Computed values

- β-Si₃N₄(0001) with NH₂ and NH coverages of 6.0 and 6.0 nm⁻², etch step (*N)2(*NH)Ge(NH2) + HF(g) → (*N)2(*NH)GeF + NH3(g) (HF replacing NH2; Ge in place of the reacting Si atom), 1.50 nm² slab model: r²SCAN+rVV10 length of the new Ge-F bond in the product 1.76 Å
- gaseous GaH2(NMe3), name: dihydrido(trimethylamine)gallium: ωB97M-V//ωB97X-D3(BJ) (remark: not checked against measurements) vertical ionization energy 6.29 eV, adiabatic ionization energy 5.28 eV, adiabatic electron affinity 0.56 eV, anion vertical detachment energy 1.05 eV
- CO₂ on fluorinated monoclinic HfO₂(001) with F_br at 7.6 nm⁻², not dissociated, surface concentration 0.95E14 cm-2: r²SCAN+rVV10 (remark: one of several forms of this termination; the surface is metastable, as it has a lower form) net Bader charge on the adsorbate 0.02 e, vacuum level shift on adsorption -0.34 eV
- clean copper (111) surface, reaction [C4H9S]* + Zr(NMe2)4 → NMe2* + [C4H9S]Zr(NMe2)3 (Zr(NMe2)4 = tetrakis(dimethylamido)zirconium) at a full inhibitor layer of butanethiol (bound by BuSH → C4H9S* + ½ H2; 6.1 per nm²), less one molecule per cell,, slab cell with a surface area of 1.48 nm²: r²SCAN+rVV10 (remark: not checked against measurements; a higher saddle may lie on the way; a surface atom is drawn up, over an unknown barrier; an inhibitor lifts off the surface, over an unknown barrier; from a constrained structure, not a true saddle; the true top may be higher) transition-state energy (relative to the separated reactants) 2.43 eV, activation barrier (from the adsorbed state) 3.12 eV
- amorphous indium gallium zinc oxide with an atomic ratio of In:Ga:Zn = 3:1:1, O atom (bonded to 3 In and 1 Ga; 3.44 Å from the defect) at an O vacancy (charge +2; the missing O was bonded to 2 In and 2 Zn; nearest metals In at 2.2 Å, In at 2.3 Å, Zn at 2.4 Å, Zn at 2.8 Å and Zn at 3.0 Å): r2SCAN meta-GGA (remark: such values missed their lab check; a learned potential made the glass) quadrupole coupling C_Q of ¹⁷O -1.47 MHz, field-gradient asymmetry η 0.30
- isolated Ni atom on free-standing monolayer 1H-MoS₂ stretched biaxially by 2%, with two closest-spaced S vacancies on opposite faces, adsorption geometry, 79-atom sheet under periodic boundary conditions: HSE06+rVV10 on r²SCAN+rVV10 geometries highest filled level relative to the vacuum (on the atom's side) -6.09 eV, lowest empty level relative to the vacuum (on the atom's side) -4.65 eV
- gaseous RhF4, name: rhodium tetrafluoride: ωB97M-V//ωB97X-D3(BJ) Rh 4d share of the extra electron's orbital in the relaxed anion 70 %, F 2p share of the extra electron's orbital in the relaxed anion 29 %, root-mean-square radius of the extra electron's orbital in the relaxed anion 1.3 Å
- the reaction WO(CH3)F3* → WOF3* + CH3* on W(110): RPBE//rev-vdW-DF2 activation barrier from the adsorbed reactant 0.60 eV